Relaxed structures from a DFT study of these cases:
- the reaction Ti(acnac)2* + Hacnac(g) → Ti(acnac)3* + H* (on O) (acnac = 4-iminopent-2-en-2-olate) at a top Ti atom (originally bonded to 5 O) on bare anatase TiO2(101)
- a top Ti atom (originally bonded to 5 O) carrying 2 acnac (the surface has 2 H on its O atoms; acnac = 4-iminopent-2-en-2-olate) on bare anatase TiO2(101)
- a top Ti atom (originally bonded to 5 O) carrying 3 acnac (the surface has 3 H on its O atoms; acnac = 4-iminopent-2-en-2-olate) on bare anatase TiO2(101)

They can include metastable forms and reference structures, such as a clean host or a free molecule. Learned potentials proposed many of the starting structures, and made any amorphous part.

A slab (C15H27N3O131Ti64), relaxed in r2SCAN+rVV10 with the first 48 atoms held:
240
Lattice="12.7285 0 0 -3.7716 12.1569 0 0 0 32.5" pbc="T T F"
O 11.499 0.903 6
O 6.255 2.423 6
O 1.01 3.942 6
O 8.494 5.462 6
O 3.249 6.982 6
O -1.995 8.501 6
O 5.488 10.021 6
O 0.244 11.54 6
O 8.688 0.63 6.66
O 3.443 2.15 6.66
O 10.927 3.67 6.66
O 5.682 5.189 6.66
O 0.438 6.709 6.66
O 7.922 8.229 6.66
O 2.677 9.748 6.66
O -2.568 11.268 6.66
Ti 2.732 0.33 6.878
Ti 10.216 1.849 6.878
Ti 4.971 3.369 6.878
Ti -0.273 4.889 6.878
Ti 7.211 6.408 6.878
Ti 1.966 7.928 6.878
Ti 9.45 9.448 6.878
Ti 4.205 10.967 6.878
Ti 12.449 0.203 7.408
O 1.151 1.494 7.402
Ti 7.205 1.722 7.408
O 8.635 3.014 7.402
Ti 1.96 3.242 7.408
O 3.39 4.533 7.402
Ti 9.444 4.762 7.408
O -1.854 6.053 7.402
Ti 4.199 6.281 7.408
O 5.63 7.573 7.402
Ti -1.045 7.801 7.408
O 0.385 9.092 7.402
Ti 6.439 9.32 7.408
O 7.869 10.612 7.402
Ti 1.194 10.84 7.408
O 2.624 12.132 7.402
O 10.98 1.286 8.378
O 5.735 2.806 8.378
O 0.491 4.326 8.378
O 7.974 5.845 8.378
O 2.73 7.365 8.378
O -2.515 8.884 8.378
O 4.969 10.404 8.378
O -0.276 11.924 8.378
O 2.302 2.991 9.443
O -0.698 7.547 9.449
O 6.779 9.07 9.447
O -3.71 12.109 9.446
O 7.552 1.464 9.46
O 9.788 4.507 9.45
O 4.54 6.031 9.451
O 1.545 10.585 9.464
Ti 11.38 0.986 10.32
Ti 6.152 2.495 10.32
Ti 0.893 4.024 10.321
Ti 8.375 5.543 10.323
Ti 3.139 7.074 10.323
Ti -2.115 8.595 10.312
Ti 5.366 10.109 10.318
Ti 0.159 11.608 10.315
O 4.705 1.222 10.38
O -0.55 2.746 10.378
O 6.939 4.261 10.383
O 1.691 5.786 10.377
O 9.18 7.303 10.376
O 3.933 8.824 10.389
O -1.308 10.34 10.379
O 6.171 11.861 10.385
O 2.373 0.596 10.919
O 9.857 2.111 10.935
O 4.613 3.633 10.921
O -0.631 5.151 10.942
O 6.852 6.67 10.92
O 1.609 8.191 10.942
O 9.094 9.711 10.916
Ti 8.434 0.818 11.024
Ti 3.188 2.334 10.973
Ti 10.666 3.86 10.988
Ti 5.419 5.371 10.987
Ti 0.188 6.895 10.978
Ti 7.667 8.415 10.975
O 3.851 11.229 10.952
Ti -2.813 11.468 10.978
Ti 2.426 9.933 11.059
O 12.236 0.358 11.844
O 1.751 3.393 11.837
O 9.234 4.917 11.846
O -1.253 7.956 11.843
O 6.227 9.475 11.845
O 6.999 1.876 11.853
O 3.987 6.442 11.851
O 0.98 10.998 11.852
O 3.527 2.095 12.939
O 5.76 5.136 12.949
O 8.002 8.167 12.933
O -2.493 11.207 12.94
O 8.78 0.572 12.99
O 10.995 3.594 12.958
O 0.529 6.657 12.962
O 2.756 9.691 13.001
Ti 12.567 0.104 13.798
Ti 7.355 1.605 13.816
Ti 2.086 3.129 13.798
Ti 9.568 4.663 13.814
Ti 4.335 6.205 13.813
Ti -0.933 7.73 13.765
Ti 6.553 9.238 13.782
Ti 1.372 10.718 13.82
O 5.915 0.331 13.874
O 0.658 1.851 13.861
O 8.152 3.366 13.881
O 2.891 4.899 13.864
O 10.395 6.411 13.856
O 5.137 7.938 13.902
O -0.101 9.449 13.864
O 7.378 10.973 13.881
O 5.817 2.74 14.404
O 0.569 4.258 14.387
O 8.06 5.779 14.404
Ti 8.863 7.533 14.443
O -2.425 8.823 14.398
O 5.066 10.343 14.445
Ti -1.607 10.597 14.448
O -0.198 11.871 14.39
O 11.073 1.218 14.45
Ti 4.381 1.451 14.452
Ti -0.869 2.98 14.476
Ti 6.611 4.48 14.464
Ti 1.394 5.996 14.455
O 2.822 7.288 14.496
Ti 5.865 12.086 14.575
Ti 3.646 9.039 14.672
O 2.965 2.481 15.335
O 5.2 5.525 15.341
O 7.471 8.577 15.32
O -3.033 11.616 15.337
O 8.195 0.976 15.379
O 10.466 4.037 15.358
O -0.045 7.072 15.364
O 2.146 10.124 15.398
O 4.783 1.149 16.415
O -0.443 2.718 16.422
O 7.012 4.19 16.404
O 1.678 5.631 16.433
O 9.275 7.233 16.393
O -1.211 10.307 16.398
O 3.994 8.882 16.494
O 6.249 11.822 16.49
Ti 0.24 6.888 17.248
O 4.05 3.997 17.336
O 6.514 6.913 17.326
Ti 7.739 8.291 17.292
Ti -2.733 11.333 17.334
Ti 8.599 0.729 17.394
O 1.892 0.963 17.389
Ti 3.331 2.187 17.376
O 9.369 2.496 17.384
Ti 10.792 3.783 17.397
Ti 5.614 5.377 17.355
O -1.107 5.526 17.447
O 1.118 8.543 17.403
Ti 2.653 9.788 17.379
O 8.606 10.086 17.394
H 5.396 9.243 17.47
O 3.389 11.569 17.482
Ti 2.536 5.002 17.846
Ti 5.576 0.577 17.903
Ti 0.292 2.111 17.911
Ti 7.765 3.631 17.904
Ti 9.998 6.694 17.912
O 6.258 9.445 17.908
Ti -0.443 9.766 17.896
O 12.341 0.323 18.11
O 7.076 1.818 18.144
O 9.306 4.871 18.148
O -1.171 7.915 18.102
Ti 7.048 11.256 18.11
O 1.822 3.306 18.239
O 4.023 6.243 18.234
O 1.05 10.953 18.18
H 3.939 7.197 18.401
O 4.293 1.536 18.799
O 11.739 3.054 18.806
O 6.489 4.564 18.789
O 8.745 7.674 18.776
O -1.767 10.64 18.79
O 9.538 0.145 18.852
O 1.319 6.176 18.861
O 3.258 9.136 19
H 1.666 6.782 19.548
H 8.629 10.018 19.865
N 7.76 10.522 20.044
H 1.453 10.512 20.161
H 6.217 8.375 20.42
H 7.624 6.617 20.584
N 5.378 7.915 20.767
Ti 3.653 9.09 20.757
O 4.816 10.584 20.789
H 1.496 4.983 21.047
O 2.78 7.285 20.968
N 1.849 10.147 21.026
H -0.552 11.198 20.967
H 7.495 0.767 21.316
H 7.029 5.126 21.342
C 5.594 6.722 21.259
C 7.73 10.996 21.256
C 6.998 6.213 21.38
C 3.202 6.186 21.52
C 5.289 11.531 21.543
H -2.977 10.342 21.621
C 4.534 5.898 21.715
C 6.621 11.705 21.813
H 4.058 0.276 21.895
C 2.134 5.208 21.905
C -0.04 11.389 21.913
C 8.038 0.292 22.138
H 4.789 4.936 22.136
C 1.163 10.506 22.086
C 8.943 10.858 22.136
H 2.555 4.282 22.291
H 7.405 6.54 22.342
H -3.434 11.853 22.423
H 10.632 0.264 22.59
H 1.491 5.659 22.665
H -0.741 11.273 22.739
H 3.536 11.886 22.724
H 8.493 1.064 22.755
O 3.577 9.127 22.769
H 8.692 10.33 23.059
C 1.55 10.138 23.393
C 2.735 9.475 23.668
H 0.914 10.427 24.218
C 3.131 9.15 25.078
H 3.313 8.077 25.16
H 4.073 9.651 25.31
H 2.374 9.449 25.8

A slab (C15H27N3O131Ti64), relaxed in r2SCAN+rVV10 with the first 48 atoms held:
240
Lattice="12.7285 0 0 -3.7716 12.1569 0 0 0 32.5" pbc="T T F"
O 11.499 0.903 6
O 6.255 2.423 6
O 1.01 3.942 6
O 8.494 5.462 6
O 3.249 6.982 6
O -1.995 8.501 6
O 5.488 10.021 6
O 0.244 11.54 6
O 8.688 0.63 6.66
O 3.443 2.15 6.66
O 10.927 3.67 6.66
O 5.682 5.189 6.66
O 0.438 6.709 6.66
O 7.922 8.229 6.66
O 2.677 9.748 6.66
O -2.568 11.268 6.66
Ti 2.732 0.33 6.878
Ti 10.216 1.849 6.878
Ti 4.971 3.369 6.878
Ti -0.273 4.889 6.878
Ti 7.211 6.408 6.878
Ti 1.966 7.928 6.878
Ti 9.45 9.448 6.878
Ti 4.205 10.967 6.878
Ti 12.449 0.203 7.408
O 1.151 1.494 7.402
Ti 7.205 1.722 7.408
O 8.635 3.014 7.402
Ti 1.96 3.242 7.408
O 3.39 4.533 7.402
Ti 9.444 4.762 7.408
O -1.854 6.053 7.402
Ti 4.199 6.281 7.408
O 5.63 7.573 7.402
Ti -1.045 7.801 7.408
O 0.385 9.092 7.402
Ti 6.439 9.32 7.408
O 7.869 10.612 7.402
Ti 1.194 10.84 7.408
O 2.624 12.132 7.402
O 10.98 1.286 8.378
O 5.735 2.806 8.378
O 0.491 4.326 8.378
O 7.974 5.845 8.378
O 2.73 7.365 8.378
O -2.515 8.884 8.378
O 4.969 10.404 8.378
O -0.276 11.924 8.378
O 7.546 1.471 9.447
O 9.787 4.512 9.446
O -0.701 7.549 9.448
O 6.781 9.069 9.449
O -3.706 12.107 9.445
O 2.31 2.986 9.457
O 4.542 6.029 9.454
O 1.54 10.584 9.464
Ti 11.385 0.989 10.321
Ti 6.133 2.509 10.32
Ti 0.915 4.009 10.319
Ti 8.376 5.548 10.322
Ti 3.137 7.071 10.325
Ti -2.116 8.594 10.311
Ti 5.366 10.107 10.322
Ti 0.155 11.61 10.312
O 4.702 1.222 10.382
O -0.542 2.744 10.379
O 6.936 4.267 10.382
O 1.696 5.781 10.381
O 9.175 7.307 10.376
O 3.932 8.823 10.39
O -1.309 10.34 10.379
O 6.171 11.862 10.38
O 2.374 0.594 10.931
O 9.858 2.115 10.919
O 4.614 3.632 10.935
O -0.629 5.151 10.928
O 6.852 6.672 10.933
O 1.608 8.189 10.937
O 9.093 9.712 10.927
O 3.848 11.23 10.934
Ti 8.431 0.823 10.979
Ti 3.193 2.323 11.023
Ti 10.674 3.865 10.98
Ti 5.421 5.379 10.992
Ti 0.185 6.887 10.974
Ti 7.662 8.421 10.984
Ti -2.817 11.467 10.979
Ti 2.428 9.929 11.056
O 12.244 0.359 11.84
O 6.989 1.878 11.845
O 1.757 3.388 11.849
O 9.238 4.924 11.842
O -1.259 7.95 11.841
O 6.222 9.469 11.847
O 3.989 6.444 11.853
O 0.978 11.006 11.853
O 8.766 0.579 12.937
O 10.998 3.605 12.944
O -2.483 11.21 12.947
O 3.544 2.083 12.986
O 5.757 5.13 12.958
O 0.522 6.654 12.953
O 8 8.173 12.953
O 2.749 9.695 12.992
Ti 12.583 0.106 13.805
Ti 7.318 1.63 13.797
Ti 2.125 3.103 13.807
Ti 9.572 4.671 13.805
Ti 4.331 6.202 13.818
Ti -0.935 7.729 13.76
Ti 6.554 9.232 13.804
Ti 1.358 10.724 13.801
O 5.912 0.331 13.9
O 0.673 1.845 13.869
O 8.143 3.38 13.867
O 2.9 4.889 13.87
O 10.389 6.418 13.87
O 5.14 7.933 13.905
O -0.114 9.456 13.851
O 7.381 10.971 13.85
O 11.073 1.226 14.396
O 5.827 2.738 14.448
O 0.57 4.256 14.379
O 8.061 5.789 14.404
Ti 1.39 5.98 14.441
O -2.428 8.822 14.412
O 5.056 10.347 14.414
O -0.196 11.867 14.438
Ti 5.858 12.098 14.442
Ti -0.858 2.985 14.457
Ti 6.618 4.495 14.472
O 2.819 7.285 14.474
Ti 8.854 7.546 14.468
Ti -1.616 10.594 14.462
Ti 4.399 1.427 14.598
Ti 3.646 9.03 14.663
O 8.224 0.982 15.329
O 10.472 4.032 15.341
O -3.045 11.61 15.349
O 2.955 2.487 15.369
O 5.202 5.54 15.356
O -0.037 7.073 15.353
O 7.458 8.589 15.354
O 2.123 10.098 15.384
O -0.446 2.688 16.41
O 7.036 4.258 16.406
O 1.688 5.628 16.416
O 9.256 7.237 16.424
O -1.229 10.276 16.411
O 6.277 11.823 16.376
O 4.784 1.158 16.522
O 3.974 8.875 16.483
Ti 0.255 6.865 17.233
Ti 8.525 0.755 17.329
O 9.374 2.501 17.343
Ti 2.644 9.818 17.304
O 1.886 0.939 17.4
Ti 3.377 2.156 17.391
Ti 10.799 3.764 17.379
O 4.075 3.992 17.366
Ti 5.612 5.394 17.364
O -1.11 5.514 17.41
O 6.465 6.982 17.393
Ti 7.76 8.284 17.36
O 1.13 8.517 17.409
O 8.592 10.093 17.406
Ti -2.689 11.327 17.376
O 3.364 11.583 17.383
Ti 2.536 4.978 17.831
Ti 0.308 2.111 17.904
Ti 7.783 3.65 17.892
Ti 10.016 6.672 17.922
Ti -0.437 9.723 17.896
Ti 7.063 11.339 17.874
O 7.092 1.857 18.071
O -1.161 7.884 18.116
H 5.449 9.298 18.139
O 12.35 0.311 18.177
Ti 5.586 0.524 18.215
O 1.804 3.305 18.227
O 9.329 4.859 18.169
O 4.005 6.24 18.239
O 1.025 10.923 18.16
O 6.389 9.507 18.27
H 3.904 7.199 18.354
O 9.529 0.099 18.748
O 11.738 3.041 18.795
O 6.495 4.572 18.79
O 1.292 6.124 18.846
O 8.756 7.634 18.809
O -1.744 10.622 18.799
O 4.208 1.558 18.883
O 3.266 9.21 19.011
H 1.619 6.715 19.556
O 6.291 0.166 20.002
H 1.264 10.389 20.192
H 6.065 8.223 20.325
H 5.826 2.757 20.639
H 7.471 6.569 20.634
N 5.223 7.86 20.769
Ti 3.439 9.035 20.768
H 5.773 10.206 20.754
O 2.647 7.222 20.938
N 1.602 9.917 21.028
N 4.859 10.585 20.984
C 6.612 0.816 21.071
H 10.425 0.874 21.142
H 1.419 4.873 21.068
H -0.402 11.575 21.113
C 5.437 6.69 21.314
C 5.762 2.002 21.429
H 6.849 5.072 21.355
C 6.833 6.158 21.419
H 4.713 1.704 21.471
H -1.239 10.089 21.498
C 4.996 11.758 21.537
C 3.053 6.155 21.57
C 7.718 0.518 21.839
C 4.376 5.898 21.829
H 7.121 11.449 21.805
C 10.153 0.093 21.857
C -0.492 10.795 21.872
C 1.972 5.195 21.954
C 0.819 10.093 22.071
H 4.63 4.965 22.313
H 6.065 2.437 22.38
H 7.242 6.454 22.391
H 2.373 4.321 22.464
H 7.946 1.239 22.615
H 1.255 5.702 22.604
O 3.368 9.047 22.79
H -0.864 11.225 22.801
H 10.18 0.535 22.855
C 1.17 9.644 23.357
C 2.441 9.172 23.66
H 0.46 9.773 24.161
H 3.17 7.781 25.09
C 2.817 8.814 25.066
H 3.651 9.442 25.386
H 1.987 8.932 25.76

A slab (C15H27N3O131Ti64), relaxed in r2SCAN+rVV10 with the first 48 atoms held:
240
Lattice="12.7285 0 0 -3.7716 12.1569 0 0 0 32.5" pbc="T T F"
O 11.499 0.903 6
O 6.255 2.423 6
O 1.01 3.942 6
O 8.494 5.462 6
O 3.249 6.982 6
O -1.995 8.501 6
O 5.488 10.021 6
O 0.244 11.54 6
O 8.688 0.63 6.66
O 3.443 2.15 6.66
O 10.927 3.67 6.66
O 5.682 5.189 6.66
O 0.438 6.709 6.66
O 7.922 8.229 6.66
O 2.677 9.748 6.66
O -2.568 11.268 6.66
Ti 2.732 0.33 6.878
Ti 10.216 1.849 6.878
Ti 4.971 3.369 6.878
Ti -0.273 4.889 6.878
Ti 7.211 6.408 6.878
Ti 1.966 7.928 6.878
Ti 9.45 9.448 6.878
Ti 4.205 10.967 6.878
Ti 12.449 0.203 7.408
O 1.151 1.494 7.402
Ti 7.205 1.722 7.408
O 8.635 3.014 7.402
Ti 1.96 3.242 7.408
O 3.39 4.533 7.402
Ti 9.444 4.762 7.408
O -1.854 6.053 7.402
Ti 4.199 6.281 7.408
O 5.63 7.573 7.402
Ti -1.045 7.801 7.408
O 0.385 9.092 7.402
Ti 6.439 9.32 7.408
O 7.869 10.612 7.402
Ti 1.194 10.84 7.408
O 2.624 12.132 7.402
O 10.98 1.286 8.378
O 5.735 2.806 8.378
O 0.491 4.326 8.378
O 7.974 5.845 8.378
O 2.73 7.365 8.378
O -2.515 8.884 8.378
O 4.969 10.404 8.378
O -0.276 11.924 8.378
O 2.303 2.991 9.444
O 9.788 4.508 9.45
O -0.699 7.547 9.45
O 6.78 9.07 9.446
O -3.709 12.108 9.448
O 7.551 1.465 9.458
O 4.54 6.031 9.452
O 1.545 10.586 9.463
Ti 11.383 0.985 10.321
Ti 6.151 2.497 10.319
Ti 0.894 4.024 10.321
Ti 8.376 5.544 10.323
Ti 3.139 7.074 10.323
Ti -2.114 8.595 10.312
Ti 5.367 10.109 10.318
Ti 0.158 11.608 10.314
O 4.704 1.222 10.379
O -0.548 2.745 10.379
O 6.939 4.262 10.382
O 1.691 5.786 10.378
O 9.18 7.303 10.376
O 3.934 8.824 10.39
O -1.309 10.34 10.379
O 6.172 11.861 10.384
O 2.372 0.596 10.92
O 9.858 2.112 10.932
O 4.613 3.632 10.922
O -0.63 5.151 10.941
O 6.852 6.67 10.921
O 1.609 8.191 10.94
O 9.095 9.711 10.92
O 3.852 11.229 10.949
Ti 8.435 0.818 11.019
Ti 3.188 2.333 10.974
Ti 10.666 3.859 10.988
Ti 5.419 5.371 10.987
Ti 0.188 6.895 10.979
Ti 7.667 8.415 10.976
Ti -2.813 11.468 10.982
Ti 2.428 9.933 11.059
O 12.238 0.358 11.845
O 1.752 3.393 11.838
O 9.234 4.917 11.846
O -1.253 7.956 11.844
O 6.23 9.475 11.844
O 6.998 1.876 11.851
O 3.986 6.441 11.851
O 0.977 10.998 11.852
O 3.526 2.093 12.941
O 5.761 5.136 12.95
O 8.004 8.166 12.936
O -2.489 11.207 12.946
O 8.781 0.575 12.984
O 10.995 3.594 12.956
O 0.529 6.658 12.963
O 2.753 9.693 12.995
Ti 12.572 0.103 13.802
Ti 7.351 1.607 13.812
Ti 2.087 3.128 13.8
Ti 9.569 4.665 13.813
Ti 4.335 6.204 13.812
Ti -0.934 7.73 13.765
Ti 6.557 9.239 13.784
Ti 1.369 10.718 13.815
O 5.913 0.331 13.873
O 0.66 1.85 13.864
O 8.151 3.368 13.88
O 2.892 4.898 13.866
O 10.394 6.412 13.857
O 5.141 7.936 13.899
O -0.102 9.449 13.866
O 7.382 10.973 13.879
O 11.074 1.219 14.448
O 5.817 2.741 14.402
O 0.57 4.258 14.387
O 8.061 5.78 14.409
Ti 8.862 7.534 14.449
O -2.425 8.823 14.402
O 5.067 10.345 14.43
O -0.197 11.87 14.401
Ti 4.381 1.45 14.457
Ti -0.869 2.98 14.475
Ti 6.611 4.481 14.464
Ti 1.393 5.996 14.456
O 2.822 7.288 14.491
Ti -1.608 10.596 14.46
Ti 5.864 12.088 14.562
Ti 3.652 9.038 14.665
O 2.965 2.481 15.338
O 5.2 5.526 15.343
O 7.472 8.581 15.324
O -3.034 11.613 15.344
O 8.194 0.974 15.372
O 10.468 4.04 15.356
O -0.046 7.07 15.365
O 2.146 10.12 15.393
O 4.789 1.158 16.419
O -0.442 2.718 16.42
O 7.009 4.191 16.404
O 1.679 5.634 16.434
O 9.276 7.236 16.4
O -1.216 10.296 16.411
O 4.001 8.892 16.476
O 6.247 11.819 16.48
Ti 0.239 6.891 17.25
O 4.052 3.995 17.34
O 6.514 6.914 17.332
Ti 7.744 8.295 17.302
Ti -2.726 11.332 17.346
Ti 8.595 0.737 17.385
O 1.893 0.961 17.391
Ti 3.335 2.186 17.378
O 9.366 2.504 17.367
Ti 10.792 3.786 17.396
Ti 5.615 5.381 17.354
O -1.11 5.526 17.446
O 1.117 8.539 17.4
Ti 2.644 9.796 17.358
O 8.603 10.087 17.415
H 5.397 9.246 17.464
O 3.397 11.565 17.486
Ti 2.537 5 17.845
Ti 5.573 0.568 17.908
Ti 0.292 2.111 17.91
Ti 7.766 3.628 17.9
Ti 10 6.695 17.92
O 6.255 9.449 17.909
Ti -0.434 9.772 17.913
O 12.341 0.325 18.113
O 7.08 1.817 18.147
O -1.167 7.911 18.119
O 1.052 10.956 18.128
Ti 7.043 11.264 18.091
O 1.821 3.306 18.24
O 9.307 4.871 18.157
O 4.024 6.243 18.24
H 3.926 7.202 18.383
O 9.544 0.168 18.838
O 4.291 1.53 18.802
O 11.736 3.052 18.804
O 6.492 4.563 18.791
O 8.745 7.676 18.783
O -1.766 10.646 18.8
O 1.318 6.168 18.869
O 3.276 9.08 18.956
H 1.672 6.774 19.549
H 8.577 10.096 19.93
N 7.684 10.571 20.074
H 6.21 8.572 20.425
H 7.275 5.734 20.529
Ti 3.622 9.115 20.712
O 4.685 10.683 20.726
N 5.407 8.068 20.8
H 1.742 4.881 21.042
O 2.854 7.273 20.974
H 7.391 0.888 21.21
H 7.813 7.256 21.242
O 1.879 9.899 21.161
C 5.694 6.896 21.306
H -0.755 10.054 21.327
C 7.618 11.096 21.265
H -0.052 11.651 21.277
C 7.113 6.429 21.358
C 3.338 6.214 21.544
C 5.155 11.626 21.484
H -3.025 10.698 21.625
C 4.682 6.02 21.778
C 6.484 11.794 21.785
C 2.331 5.17 21.917
C -0.166 10.767 21.911
C 7.893 0.393 22.048
H 4.994 5.081 22.212
C 1.176 10.177 22.204
C 8.816 11.011 22.173
H 2.8 4.286 22.342
H 7.309 5.894 22.288
H 10.473 0.369 22.553
H 1.626 5.594 22.638
H 3.361 11.985 22.592
H 9.009 11.981 22.636
H 8.328 1.152 22.696
H -0.709 11.029 22.819
N 3.767 9.123 22.901
H 8.623 10.303 22.984
H 4.635 8.776 23.297
C 1.61 9.96 23.495
C 2.893 9.44 23.815
H 0.95 10.221 24.311
C 3.211 9.262 25.273
H 4.259 9.006 25.425
H 2.594 8.464 25.692
H 2.982 10.171 25.833

A slab (C15H27N3O131Ti64), relaxed in r2SCAN+rVV10 with the first 48 atoms held:
240
Lattice="12.7285 0 0 -3.7716 12.1569 0 0 0 32.5" pbc="T T F"
O 11.499 0.903 6
O 6.255 2.423 6
O 1.01 3.942 6
O 8.494 5.462 6
O 3.249 6.982 6
O -1.995 8.501 6
O 5.488 10.021 6
O 0.244 11.54 6
O 8.688 0.63 6.66
O 3.443 2.15 6.66
O 10.927 3.67 6.66
O 5.682 5.189 6.66
O 0.438 6.709 6.66
O 7.922 8.229 6.66
O 2.677 9.748 6.66
O -2.568 11.268 6.66
Ti 2.732 0.33 6.878
Ti 10.216 1.849 6.878
Ti 4.971 3.369 6.878
Ti -0.273 4.889 6.878
Ti 7.211 6.408 6.878
Ti 1.966 7.928 6.878
Ti 9.45 9.448 6.878
Ti 4.205 10.967 6.878
Ti 12.449 0.203 7.408
O 1.151 1.494 7.402
Ti 7.205 1.722 7.408
O 8.635 3.014 7.402
Ti 1.96 3.242 7.408
O 3.39 4.533 7.402
Ti 9.444 4.762 7.408
O -1.854 6.053 7.402
Ti 4.199 6.281 7.408
O 5.63 7.573 7.402
Ti -1.045 7.801 7.408
O 0.385 9.092 7.402
Ti 6.439 9.32 7.408
O 7.869 10.612 7.402
Ti 1.194 10.84 7.408
O 2.624 12.132 7.402
O 10.98 1.286 8.378
O 5.735 2.806 8.378
O 0.491 4.326 8.378
O 7.974 5.845 8.378
O 2.73 7.365 8.378
O -2.515 8.884 8.378
O 4.969 10.404 8.378
O -0.276 11.924 8.378
O 7.548 1.47 9.446
O 2.304 2.987 9.444
O 9.786 4.511 9.446
O 4.543 6.029 9.45
O -0.704 7.55 9.449
O 6.785 9.068 9.452
O 1.539 10.588 9.456
O -3.701 12.101 9.46
Ti 11.406 0.972 10.319
Ti 6.14 2.509 10.32
Ti 0.894 4.026 10.32
Ti 8.379 5.549 10.321
Ti 3.134 7.072 10.322
Ti -2.113 8.589 10.32
Ti 5.373 10.107 10.324
Ti 0.133 11.619 10.326
O 4.701 1.223 10.378
O -0.542 2.74 10.381
O 6.935 4.268 10.377
O 1.695 5.784 10.382
O 9.175 7.305 10.381
O 3.931 8.826 10.38
O -1.309 10.34 10.384
O 6.178 11.859 10.384
O 2.376 0.59 10.934
O 9.86 2.113 10.918
O 4.612 3.633 10.93
O -0.632 5.151 10.918
O 6.853 6.673 10.937
O 1.608 8.193 10.931
O 9.093 9.71 10.941
O 3.849 11.231 10.931
Ti 8.439 0.827 10.978
Ti 3.185 2.337 10.975
Ti 10.667 3.853 10.977
Ti 5.422 5.382 10.984
Ti 0.18 6.897 10.981
Ti 7.66 8.421 10.99
Ti 2.42 9.942 11
Ti -2.814 11.451 11.029
O 6.999 1.882 11.841
O 1.755 3.391 11.839
O 9.233 4.915 11.841
O 3.997 6.448 11.845
O -1.256 7.962 11.847
O 6.223 9.468 11.849
O 12.252 0.353 11.853
O 0.98 10.989 11.856
O 8.774 0.578 12.941
O 3.528 2.076 12.943
O 11.007 3.614 12.939
O 0.509 6.646 12.938
O 5.759 5.129 12.956
O 8.008 8.176 12.965
O 2.762 9.687 12.966
O -2.464 11.193 12.995
Ti 12.631 0.078 13.813
Ti 7.337 1.627 13.799
Ti 2.092 3.134 13.802
Ti 9.572 4.668 13.801
Ti 4.324 6.184 13.811
Ti -0.923 7.715 13.797
Ti 6.579 9.236 13.82
Ti 1.338 10.73 13.825
O 5.911 0.331 13.86
O 0.679 1.84 13.872
O 8.144 3.376 13.875
O 2.907 4.886 13.854
O 10.376 6.419 13.873
O 5.148 7.931 13.908
O -0.092 9.445 13.905
O 7.398 10.97 13.869
O 11.074 1.226 14.385
O 5.825 2.741 14.414
O 0.579 4.25 14.387
O 8.055 5.783 14.41
Ti 1.378 6.007 14.445
O 2.812 7.297 14.399
O 5.068 10.348 14.413
Ti 4.384 1.452 14.455
Ti -0.868 2.966 14.453
Ti 6.613 4.501 14.474
Ti 8.854 7.541 14.486
O -2.42 8.814 14.461
Ti 3.638 9.051 14.492
O -0.175 11.848 14.458
Ti 5.876 12.107 14.452
Ti -1.597 10.558 14.612
O 8.218 0.97 15.336
O 2.982 2.491 15.342
O 10.46 4.007 15.332
O -0.034 7.045 15.328
O 5.196 5.54 15.357
O 7.44 8.594 15.367
O 2.236 10.099 15.37
O -3.034 11.619 15.381
O 4.812 1.174 16.402
O -0.455 2.67 16.402
O 7.012 4.233 16.425
O 1.76 5.695 16.377
O 9.194 7.219 16.43
O 6.302 11.847 16.395
O 3.993 8.766 16.461
O -1.218 10.269 16.529
H 4.748 8.237 16.772
Ti 8.575 0.73 17.35
O -1.152 5.507 17.341
Ti 0.274 6.823 17.324
O 1.91 0.951 17.388
Ti 3.353 2.237 17.37
O 9.362 2.49 17.357
Ti 10.806 3.761 17.371
O 4.097 4.003 17.381
Ti 5.574 5.356 17.394
O 6.334 7.042 17.377
Ti 7.72 8.271 17.406
O 1.136 8.549 17.378
Ti 2.57 9.797 17.389
O 8.599 10.088 17.416
Ti -2.626 11.308 17.397
O 3.396 11.581 17.408
Ti 5.595 0.6 17.879
Ti 0.319 2.102 17.892
Ti 7.789 3.648 17.905
Ti 2.448 5.067 17.882
Ti 10.007 6.667 17.903
Ti 7.122 11.341 17.889
O 7.099 1.82 18.145
O -1.214 7.873 18.078
O 12.369 0.326 18.206
O 1.834 3.29 18.188
O 9.322 4.839 18.172
Ti -0.397 9.689 18.217
O 1.117 10.949 18.159
O 6.431 9.544 18.318
O 3.98 6.209 18.359
H 3.884 7.149 18.58
H 5.517 9.387 18.6
O 1.181 6.054 18.742
O 9.543 0.077 18.775
O 4.313 1.536 18.786
O 11.766 3.069 18.784
O 6.514 4.601 18.801
O 8.72 7.597 18.813
O -1.757 10.719 18.889
O 3.364 9.247 18.989
O 0.187 9.118 20.007
H 1.741 10.942 20.135
H 6.958 6.143 20.459
H -2.458 8.798 20.597
H 4.916 11.466 20.689
Ti 3.536 9.155 20.806
H 3.183 6.596 20.853
O 5.051 7.916 20.899
H 8.17 11.386 20.892
H 3.874 0.079 21.04
N 2.489 7.322 21.01
C -0.375 8.575 21.039
N 5.107 10.519 21.005
N 2.259 10.745 20.991
H 10.558 0.313 21.142
H 0.679 4.867 21.112
H 5.11 1.272 21.356
C 6.262 7.929 21.359
C -1.754 9.052 21.395
C 6.349 10.367 21.391
C 6.93 6.601 21.451
C 1.393 6.83 21.51
H -1.758 10.141 21.468
C 7.265 11.554 21.484
C 6.903 9.101 21.688
C 4.615 0.393 21.778
H 2.319 4.898 21.796
C 1.333 5.362 21.835
H 7.944 6.686 21.836
C 0.193 7.557 21.774
H 7.932 9.055 22.015
C 1.845 11.461 22.018
H 6.342 5.938 22.092
H -2.095 8.615 22.333
H -0.458 7.109 22.514
H 7.593 11.681 22.519
H 4.115 0.688 22.699
H 0.906 5.208 22.828
O 3.384 9.208 22.807
C 2.302 11.223 23.326
C 3.012 10.079 23.663
H 1.967 11.879 24.117
C 3.334 9.76 25.091
H 4.409 9.602 25.191
H 2.847 8.821 25.362
H 3.013 10.544 25.774
